Formula, Space group, Theory, Result
Mn5CsS8, #1, r²SCAN, computed min. direct gap 0.39 eV
C6H18Cl4N2Pd, #2, r2SCAN+rVV10, 2p orbital population per C atom (occupied states) 3.0; band center ε_2p − E_VBM of occupied C states -5.43 eV; 3p orbital population per Cl atom (occupied states) 5.5; band center ε_3p − E_VBM of occupied Cl states -2.65 eV
Ni2SrGeP, #107, r²SCAN, computed E_gap 0.0 eV
Ir5Ni, #59, r²SCAN, 3d orbital population per Ni atom (occupied states) 8.8; normalized first moment of the occupied Ni 3d projected density of states about EF -2.17 eV; 5d orbital population per Ir atom (occupied states) 7.8; normalized first moment of the occupied Ir 5d projected density of states about EF -4.00 eV
Ni2Y2LaB2N3, #139, r²SCAN, worst-axis resistivity scaling figure of merit ρ0 × λ 38.1 ×10⁻¹⁶ Ω m²
In5RuY, #123, r²SCAN, 5p orbital population per In atom (occupied states) 1.9; normalized first moment of the occupied In 5p projected density of states about EF -3.22 eV
Tl3KCs2Cl6, #12, r2SCAN+rVV10, average QTAIM charge of Cs 0.85 e; average QTAIM charge of K 0.86 e; average QTAIM charge of Tl 0.71 e; average QTAIM charge of Cl -0.78 e
MnCo4S8, #12, r2SCAN+SOC, magnetocrystalline anisotropy K 0.068 MJ/m³; E_MCA 0.086 meV per magnetic atom; μ₀M_spin 0.19 T
AgRhBa2, #11, r²SCAN, elastic constant C11 39.9 GPa; elastic constant C12 23.9 GPa; elastic constant C13 18.5 GPa; elastic constant C22 43.9 GPa; elastic constant C23 23.0 GPa; elastic constant C33 50.3 GPa
Mo2WTi3B4, #38, r²SCAN, 2p orbital population per B atom (occupied states) 2.6; normalized first moment of the occupied B 2p projected density of states about EF -3.83 eV
MgTeO4, #13, r²SCAN, "bandgap pressure coefficient αP 33.2 meV/GPa; computed band-gap deformation potential dE_g/d ln V -4.56 eV; computed direct band gap deformation potential ∂Eg,dir/∂ln V -4.66 eV; bulk modulus B 138 GPa"
Pd3Pt2Zn, Cmmm, r²SCAN, elastic constant C44 68.3 GPa; elastic constant C55 86.4 GPa; elastic constant C66 93.2 GPa